| Crystal | Symmetry | System | Functional | Result |
|---|---|---|---|---|
| MgCd4Zn3S8 | Cm | - | r²SCAN | cell parameter a 27.19 Å; b-axis length 3.994 Å; lattice parameter c 6.934 Å; ∠(a, c) of the conventional cell 104.7 deg |
| trigonal Al3Pt2 | P-3m1 | vanadium replacing Pt, 1 of 18 replaced | r²SCAN | cell parameter a 4.221 Å; lattice parameter c 5.196 Å; average of the 11 shortest interatomic distances from the doping site 2.715 Å; relative change in mean atomic volume 0.595 % |
| 6H-ZnS | P63mc | Mn substituting for Zn (site 3 of 3), 1 in 18 | r²SCAN | cell parameter a 3.817 Å; lattice parameter c 18.73 Å; average of the 4 shortest interatomic distances from the doping site 2.395 Å; relative change in mean atomic volume 0.631 % |
| HfNb3CN2 | C2 | V substituting for Nb (site 3 of 3), 1 in 15 | r²SCAN | cell parameter a 6.293 Å; b-axis length 8.762 Å; lattice parameter c 4.432 Å; average of the 4 shortest interatomic distances from the doping site 2.132 Å; relative change in mean atomic volume -0.875 % |
| orthorhombic ordered In0.25Al0.75P0.25Sb0.75 | Pmm2 | - | r²SCAN | cell parameter a 4.305 Å; b-axis length 4.308 Å; lattice parameter c 12.19 Å |
| trigonal CHfInNb | P-3m1 | - | r²SCAN | cell parameter a 3.247 Å; lattice parameter c 14.61 Å; crystallographic density Dx 9.918 g/cc; mean nearest-neighbour (NN) spacing 2.432 Å; smallest interatomic separation 2.209 Å |
| tetragonal La4SrTe5 | I4/mmm | - | r²SCAN | cell parameter a 4.607 Å; lattice parameter c 32.73 Å |
| orthorhombic Al2CuGa3O8 | Imm2 | - | r²SCAN | cell parameter a 5.717 Å; b-axis length 5.879 Å; lattice parameter c 8.181 Å |
| M-type LuO4Ta | - | - | r²SCAN | cell parameter a 6.936 Å; b-axis length 10.85 Å; lattice parameter c 5.038 Å; ∠(a, c) of the conventional cell 131.0 deg |
| Ga3NAsSb | Imm2 | - | r²SCAN | cell parameter a 3.748 Å; b-axis length 3.911 Å; lattice parameter c 16.46 Å; crystallographic density Dx 5.780 g/cc; mean nearest-neighbour (NN) spacing 2.281 Å; smallest interatomic separation 2.094 Å |
| rhombohedral HfS6VZr | R3 | - | r2SCAN+D3(BJ) | cell parameter a 6.133 Å; lattice parameter c 17.30 Å |
| monoclinic HgO4W | C2/c | Al replacing Hg, 1 of 4 replaced | r²SCAN | cell parameter a 11.41 Å; b-axis length 5.962 Å; lattice parameter c 5.088 Å; average of the 2 shortest interatomic distances from the doping site 1.843 Å; relative change in mean atomic volume -5.541 % |
| orthorhombic ordered GaP0.25As0.5Sb0.25 | Amm2 | - | r²SCAN | cell parameter a 4.053 Å; b-axis length 8.123 Å; lattice parameter c 11.46 Å |
| tetragonal Al3Ga2N4P | I-4m2 | C replacing N (next to 4 Al), 1 of 20 replaced | r²SCAN | cell parameter a 3.264 Å; lattice parameter c 23.03 Å; average of the 4 shortest interatomic distances from the doping site 1.925 Å; relative change in mean atomic volume 0.473 % |
| Fe3Co4NiB4 | Cm | Ru substituting for Fe (next to 4 B, 5 Co, 3 Fe and 3 Ni), 1 in 9 | r²SCAN | cell parameter a 7.128 Å; b-axis length 4.172 Å; lattice parameter c 7.193 Å; average of the 15 shortest interatomic distances from the doping site 2.506 Å; relative change in mean atomic volume 1.340 % |
| In2AlSb3 | P1 | Zn substituting for Al, 1 in 6 | PBEsol | cell parameter a 4.312 Å; b-axis length 4.307 Å; lattice parameter c 8.481 Å; average of the 5 shortest interatomic distances from the doping site 2.861 Å; relative change in mean atomic volume -0.335 % |